Computed values

## NaNO2 (Imm2), wavelength: 800
crystal optics for second-harmonic generation (r2SCAN+rVV10's bands, shifted to HSE06's gap) results
SHG walk-off angle (best PM direction, 800 nm fundamental): 9.4 °
Δn at 800 nm: 0.242
min. phase-matched λ_2ω: 291 nm

## AgNO3 (R3m), wavelength: 800
crystal optics for second-harmonic generation (r2SCAN+rVV10's bands, shifted to HSE06's gap) results
SHG walk-off angle (best PM direction, 800 nm fundamental): 11.0 °
Δn at 800 nm: 0.290
min. phase-matched λ_2ω: 377 nm